Calculated properties

The etch step (*Si)(*SiH)2SiF + H2O(g) → (*Si)(*SiH)SiF(OH) + *SiH2 (H2O breaking the Si-Si chain bond) on Si(110), with one H on each top Si atom (1.25 nm² cell) was studied in transition-state theory on HSE06-D3(BJ)//r²SCAN+rVV10 with a ωB97M-V cluster correction (remark: r2SCAN+rVV10 missed its lab check on barriers), where its log10 of the forward rate per vacant site (s⁻¹) from the gas at a reactant partial pressure of 1 Torr and 25 °C equals -26.7, its log10 of the forward rate per vacant site (s⁻¹) from the gas at a reactant partial pressure of 1 Torr and 250 °C equals -14.2, its log10 of the forward rate per vacant site (s⁻¹) from the gas at a reactant partial pressure of 1 Torr and 600 °C equals -7.4, its log10 of the rate constant in s⁻¹ for reaction from the adsorbed state at 25 °C equals -20.9 and its log10 of the rate constant in s⁻¹ for reaction from the adsorbed state at 250 °C equals -7.4.

The reaction O-H* + PO(OMe)3 → O-PO(OMe)2* + MeOH (first ligand exchange) on hydroxylated α-cristobalite SiO₂(101) with 4.9 single silanols per nm² (surface cell area 1.63 nm²) was studied in transition-state theory on ωB97M-V//r²SCAN+rVV10 with a CCSD(T) cluster correction (remark: r2SCAN+rVV10 missed its lab check on barriers), where its log10 of the rate in s⁻¹ per unoccupied site for gas-phase reactant at 1 Torr crossing the barrier at 200 °C equals -11.5, its log10 of the rate in s⁻¹ per unoccupied site for gas-phase reactant at 1 Torr crossing the barrier at 300 °C equals -9.8, its log10 of the rate in s⁻¹ per unoccupied site for gas-phase reactant at 1 Torr crossing the barrier at 400 °C equals -8.5, its log10 of the rate constant in s⁻¹ from the adsorbed state at 100 °C equals -15.8, its log10 of the rate constant in s⁻¹ from the adsorbed state at 200 °C equals -10.1 and its log10 of the rate constant in s⁻¹ from the adsorbed state at 300 °C equals -6.3.

The reaction GeCl2(g) + Cl* → GeCl3* (insertion in a surface bond) at a surface Ge atom next to Ge on Cl-covered Si(001)-2×1 (2.36 nm² cell) was studied in transition-state theory on RPBE//r²SCAN+rVV10 (remark: not checked against measurements), where its log10 of the rate in s⁻¹ per unoccupied site for gas-phase reactant at 1 Torr crossing the barrier at 400 °C equals -9.0, its log10 of the rate in s⁻¹ per unoccupied site for gas-phase reactant at 1 Torr crossing the barrier at 600 °C equals -6.6, its log10 of the rate in s⁻¹ per unoccupied site for gas-phase reactant at 1 Torr crossing the barrier at 800 °C equals -5.1 and its log10 of the rate in s⁻¹ per unoccupied site for gas-phase reactant at 1 Torr crossing the barrier at 1000 °C equals -4.1.